Calculated properties

2×1-reconstructed (100) face of silicon with one hydrogen atom chemisorbed on every dimer atom, band of the bend of SiH bonded to three Si (4 modes per cell) at the reacting site after the step Si-H* + Hf(NEtMe)4 → Si-Hf(NEtMe)3* + HNEtMe, cell covering 1.2 square nanometres
functional: DFT (PBEsol)
remark: not checked against measurements; the product may have lower forms; rough, from few k-points
in-plane infrared intensity Ix + Iy per cell: 1200 km/mol

hydroxylated α-Al2O3(0001), with 15.3 bridging OH per nm², band of the Al-O stretch of OH bonded to two Al (mixed with the motion of the slab's own bonds; one mode per cell) at the reacting site after the step O-H* + SiCl4 → O-SiCl3* + HCl, 1.4 nm² cell
functional: r2SCAN+rVV10
remark: not checked against measurements; the product may have lower forms; less sure, as it couples to atoms that were held
IR band intensity per simulation cell (electric field along the surface normal): 23 km/mol

SiO2(101) (α-cristobalite, 4.9 single silanols/nm²), band of the Si-O stretch of OH bonded to Si (mixed with the bend of OH bonded to Si; motion of the slab's own bonds; 3 modes per cell) at the reacting site before the step Hf-O-H* + HfCl4 → Hf-O-HfCl3* + HCl (earlier: HfCl4 binds at O-H and loses Cl as HCl, then H2O replaces the grafted group's Cl with OH, releasing HCl (three times)), cell covering 1.6 square nanometres
functional: rev-vdW-DF2
remark: not checked against measurements
IR band intensity per simulation cell (electric field along the surface normal): 220 km/mol

2×1-reconstructed (100) face of germanium with one hydrogen atom chemisorbed on every dimer atom, band of the Ge-H stretch of GeH bonded to three Ge (8 modes per cell), cell covering 1.3 square nanometres
functional: DFT (PBEsol)
remark: not checked against measurements
IR band intensity per simulation cell (electric field along the surface normal): 180 km/mol

hydroxylated m-HfO2(-111) (2.3 terminal OH and 2.3 μ-OH per nm²), band of the antisymmetric C-H stretch of CH3 bonded to N (the lower in wavenumber of 2 such; one mode per cell) at the reacting site after the step O-H* + SiMe2(NMe2)2 → O-SiMe2(NMe2)* + HNMe2, cell covering 1.3 square nanometres
functional: DFT (PBEsol)
remark: not checked against measurements; the product may have lower forms
IR band intensity per simulation cell (electric field along the surface normal): 4.2 km/mol

β-Si3N4(0001) with 6.0 NH2/nm² and 6.0 NH/nm², band of the rock of CH3 bonded to C (mixed with the C-C stretch of CH2 bonded to C and Si; skeletal bend at Si bonded to C, two Cl and N; the higher in wavenumber of 2 such; one mode per cell) at the reacting site after the step N-H* + Si(nPr)Cl3 → N-Si(nPr)Cl2* + HCl, cell covering 1.5 square nanometres
functional: DFT (PBEsol)
remark: not checked against measurements; the product may have lower forms
IR band intensity per simulation cell (electric field along the surface normal): 0.2 km/mol